DFT results

CrTiMoO6 (P42nm), double counting: following, kelvin: 600 by PBEsol+DMFT at 600 K, paramagnetic → gap of the paramagnet by DMFT 0.6 eV, paramagnet's largest lasting local moment along one axis by DMFT 2.90 μB, largest instantaneous local moment along one axis by DMFT 3.08 μB
Ni3In2Bi5 (P2/m) by r2SCAN+rVV10 → density 9.67 g/cm³, energy above competing phases 34 meV/atom, cohesive energy 3.33 eV/atom, states at Fermi level 0.38 per eV per atom
Ge<sub>3</sub>C<sub>3</sub>Sb<sub>2</sub> (P3m1) by r2SCAN+rVV10 → volume 16.3 Å³ per atom
FeRu(BO3)2 (R-3) by r2SCAN+U → density 4.99 g/cm³
ZnCu<sub>2</sub>V (P4/mmm) by DFT (r2SCAN) → volume 12.6 Å³ per atom
Mg2Al2O5 (C2/m) by DFT (r2SCAN) → theoretical least direct gap 5.74 eV
VAg<sub>3</sub>O<sub>4</sub> (Pnma) by hybrid DFT (HSE06) → formation energy -1.14 eV per atom
Fe<sub>3</sub>VScLu (P6<sub>3</sub>mc) by DFT (r2SCAN) → lowest optical vibration at Γ 76 cm⁻¹, highest vibration at Γ, without the longitudinal shift 266 cm⁻¹
La<sub>2</sub>PNSe<sub>4</sub> (P2<sub>1</sub>) by r2SCAN+rVV10 → formation energy -1.57 eV per atom
Co2FeNb3Te6 (P31m), (10-12) surface by r2SCAN+rVV10 → surface energy 0.74 J/m²
CuIr<sub>2</sub>Ni (P4mm) by DFT (r2SCAN) → theoretical band gap 0.00 eV
IrRuSe<sub>4</sub> (Pmn2<sub>1</sub>) by r2SCAN+rVV10 → theoretical band gap 0.22 eV
Mo<sub>9</sub>Si (P2/m) by DFT (r2SCAN) → density 9.61 g/cm³, energy above competing phases 118 meV/atom, cohesive energy 5.55 eV/atom, states at Fermi level 0.73 per eV per atom
Ti<sub>6</sub>C (R-3) by DFT (r2SCAN) → volume 15.8 Å³ per atom
GaZn<sub>3</sub>N<sub>3</sub> (P2/m) by hybrid DFT (HSE06) → theoretical band gap 1.19 eV
V<sub>3</sub>AsSe<sub>3</sub> (Cm) by r2SCAN+rVV10 → formation energy -0.88 eV per atom